{"formula": "Y2GaAlN4", "sg": "Imma, #74", "case": "Imma ordering, 46% unlike pairs", "xc": "AM05", "calculated band gap [eV]": 0.7}
{"formula": "CdGa2SnO6", "sg": "P-3m1, #164", "case": "(0001)-plane biaxial strain: -2%", "xc": "PBE+D3(BJ)", "calculated band gap [eV]": 0.0}
{"formula": "NaMnH3", "sg": "Pm-3m, #221", "case": "(111)-plane biaxial strain: +1.5%", "xc": "DFT-HSE06", "remark": "not the ground state", "calculated band gap [eV]": 2.6}
{"formula": "SeS2", "sg": "C2, #5", "case": "P1 ordering, 33% unlike pairs", "xc": "HSEsol", "calculated band gap [eV]": 2.1}
{"formula": "Pb3HfZr2O9", "sg": "Cmmm, #65", "xc": "DFT (LDA)", "calculated band gap [eV]": 2.4}
{"formula": "monoclinic FeNbO4", "sg": "P2/c, #13", "experimental value": "optical gap 2.04 eV (monoclinic, powder, diffuse reflectance)", "xc": "DFT-HSE06", "remark": "not the ground state", "calculated band gap [eV]": 3.3}
{"formula": "Ga3AsP2O12", "sg": "C2, #5", "case": "(001)-plane biaxial strain: +1.6%", "xc": "HSE06@PBE", "calculated band gap [eV]": 5.8}
{"formula": "Mg4SSeTe2", "sg": "Amm2, #38", "xc": "PBE0@PBE", "calculated band gap [eV]": 3.3}
{"formula": "HfZr2TiO8", "sg": "C222, #21", "case": "shear strain of +3% between the [010] and [100] directions", "xc": "DFT-HSE06", "calculated band gap [eV]": 4.6}
{"formula": "Hf2SnO6", "sg": "P-3m1, #164", "xc": "B3LYP", "calculated band gap [eV]": 4.4}
{"formula": "CaH12O6Br2", "sg": "P321, #150", "case": "[0001] axis strained by +1%, remaining dimensions unchanged", "xc": "vdW-DF-cx", "calculated band gap [eV]": 4.4}
{"formula": "Lu2YSc3O9", "sg": "P3m1, #156", "xc": "DFT-HSE06", "calculated band gap [eV]": 5.1}